* Ca3Sn2O7(100) surface (space group Cmc21), O-terminated, with Ca beneath, from the bulk band edges: r2SCAN E_vac − E_VBM 5.15 eV
* KGdS2(10-11) surface (space group R-3m), terminated by half a plane of K, with S beneath: r²SCAN+rVV10 surface energy 0.77 J m⁻²
* KTlO2 (space group R-3m), potassium-on-thallium antisite defect (K_Tl): HSE06 (remark: further charges may be stable) ε(−/2−) − Ev 1.04 eV, Ec − ε(−/2−) 1.04 eV
* Cs2CdSn3Se8 (space group P212121), interstitial H: r²SCAN+rVV10 with HSE06 band edges number of unpaired electrons per defect of charge +1 0.00, number of unpaired electrons per defect of charge 0 1, number of unpaired electrons per defect of charge -1 0.00
* TiPt0.75Ir2.25 (space group Pm-3m), random alloy: r2SCAN energy of mixing -17.4 meV per atom, interaction parameter Ω -0.123 eV per shared site, density ρ 18.04 g/cc, relative excess volume V^E/V_Vegard -0.3 %
* Ga2TeSe4 (space group I4/m), (110) surface, ending in half a plane of Te over Se: r²SCAN+rVV10 change in distance of the outermost Te atoms from the slab midplane on relaxation -0.39 angstrom
* Sb3O4Cl(110) surface (space group P2/c), Sb-terminated, with O beneath, from the bulk band edges: HSE06 conduction band minimum below the vacuum level 2.39 eV
* LaGeBO5 stillwellite (space group P31), germanium-on-lanthanum antisite defect (Ge_La), in the growth environment that most promotes this defect: r²SCAN with HSE06 band edges formation energy (EF = Eg/2) 2.39 eV
* Ba4Ir3O10 (space group Cmce), (021) surface, ending in BaO over Ir: r2SCAN electron work function 3.13 eV
* hexagonal La2O3 (space group P-3m1), germanium-fluorine pair (Ge_La–F_O): r2SCAN (remark: the host may rearrange around F_O–Ge_La(-2)) binding energy of the complex (F_O^{+} + Ge_La^{3-} → (F_O-Ge_La)^{2-}, energy released on pairing) 0.63 eV
* LaMnSi2 (space group Cmcm), (100) surface, ending in LaMnSi2 over LaMnSi2: r2SCAN change in distance of the outermost La atoms from the slab midplane on relaxation -0.07 angstrom, change in distance of the outermost Mn atoms from the slab midplane on relaxation -0.23 angstrom
* sapphire (Al2O3), oxygen-germanium pair (O_i–Ge_Al): HSE06 (remark: shallow levels aren't counted) highest charge state in which the defect is stable 2 e, lowest stable charge state -3 e
* Zn2SnSe4 (space group I-4), samarium dopant on a zinc site (Sm_Zn), 2a site (0, 0, 0), most favorable growth conditions for the defect: r²SCAN+rVV10 with HSE06 band edges formation energy (EF = Eg/2) 1.74 eV
* HfZrO4 (space group Pc), yttrium dopant on a zirconium site (Y_Zr), modeled as an ordered alloy: HSE06 ε(0/−) − Ev 0.58 eV, Ec − ε(0/−) 5.00 eV
* zircon-type HfSiO4, yttrium-lanthanum pair (Y_Hf–La_Hf): HSE06 binding energy of the complex (La_Hf^{+} + Y_Hf^{-} → (La_Hf-Y_Hf)^{0}, energy released on pairing) 0.19 eV, binding energy of the complex (La_Hf^{0} + Y_Hf^{-} → (La_Hf-Y_Hf)^{-}, energy released on pairing) 0.03 eV, binding energy of the complex (La_Hf^{-} + Y_Hf^{-} → (La_Hf-Y_Hf)^{2-}, energy released on pairing) -0.31 eV
* MgHf2Pt2(110) surface (space group P4/mbm), terminated by half a plane of Mg, with Hf beneath: r2SCAN isotropic surface stress f (tensile positive) 0.8 N/m
* V2Fe3Ge2(10-11) surface (space group R3m), Ge-terminated, with Fe, V, Fe, Ge and Fe beneath, from the bulk band edges: r2SCAN E_vac − E_VBM 4.71 eV
* PdAuIn2(10-11) surface (space group P-3m1), In-terminated, with Au beneath: r2SCAN electron work function 4.06 eV
* Cd2GeSiP4 (space group I-4), Ge vacancy, in the growth that favours it most: r²SCAN with HSE06 band edges formation energy (EF = Eg/2) 2.25 eV
* C40 CrSi2 (space group P6222), (0001) surface, ending in CrSi2 over CrSi2: r2SCAN electron work function 4.13 eV [measured: CrSi2 (P6222): work function 3.9 eV (approximate mid-value of reported values)]
* Ca2Al2Sn2O9 (space group Pbcn), calcium vacancy (V_Ca): r²SCAN with HSE06 band edges ZPL (e⁻ capture at q = -1) 2.76 eV, relaxation energy for electron capture in charge state -1 1.22 eV, mean phonon energy of the q → q − 1 electron-capture transition with q = -1 63 meV, lower-bound Huang-Rhys factor for capture of an electron by the defect with charge -1 19.2, classical electron capture barrier ΔEb (initial charge -1) 0.48 eV, PL band maximum ħω_max for radiative capture of a CBM electron in charge state -1 1.54 eV
* NiPt3 (space group P4/mmm), neutral platinum vacancy (V_Pt), 1b site (0, 0, 0.5), under Pt-rich conditions: r2SCAN unrelaxed formation energy E_f 1.25 eV, change in total magnetization -0.1 μ_B
* Cu3Ga3Te4Se2 (space group C2), selenium vacancy (V_Se), Wyckoff position 2a (0, 0.25, 0): HSE06 (remark: further charges may be stable) ε(0/2−) − Ev 0.92 eV, Ec − ε(0/2−) 0.39 eV
* α-GeTe (space group R3m), copper interstitial (Cu_i), in the growth environment that most promotes this defect: r²SCAN+rVV10 with HSE06 band edges formation energy (charge +1, Fermi level at VBM) 1.06 eV, formation energy (charge 0, Fermi level at VBM) 1.78 eV, formation energy (charge -1, Fermi level at VBM) 2.74 eV
* Pb2(SO4)F2(31-1) surface (space group C2/c), terminated by O (out of PbOF), with PbF (out of PbOF) and S beneath: r2SCAN isotropic surface stress f (tensile positive) 0.2 N/m
* BiIrS (space group P213), arsenic dopant on a sulfur site (As_S), in the growth environment that most promotes this defect: r²SCAN with HSE06 band edges formation energy (EF = Eg/2) 0.79 eV
* Ge5AsTe4(110) surface (space group I4/mmm), Ge5AsTe4-terminated, with Ge5AsTe4 beneath: r²SCAN+rVV10 change in distance of the outermost Te atoms from the slab midplane on relaxation 0.06 angstrom, change in distance of the outermost As atoms from the slab midplane on relaxation -0.29 angstrom
* BS2 (space group P21/c), fluorine dopant on a sulfur site (F_S), 4e site at (0.39, 0.74, 0.78), most favorable growth conditions for the defect: r²SCAN+rVV10 with HSE06 band edges formation energy (charge 0, Fermi level at VBM) 1.47 eV, formation energy (charge -1, Fermi level at VBM) 3.26 eV
* C4H6ClCuN10(100) surface (space group P2/c), H-terminated, with N beneath: r²SCAN+rVV10 surface energy 0.10 J m⁻²
* TiRh4In3 (space group I4/mmm), (101) surface, ending in Rh over In: r2SCAN electron work function 4.46 eV
* ScCuGe (space group P-62m): r2SCAN formation energy -0.71 eV/atom
* Mg2(SeO3)F2 (space group Pnma), oxygen-on-fluorine antisite defect (O_F): HSE06 ε(+/0) − Ev 1.88 eV, Ec − ε(+/0) 4.93 eV, ε(0/−) − Ev 2.63 eV, Ec − ε(0/−) 4.17 eV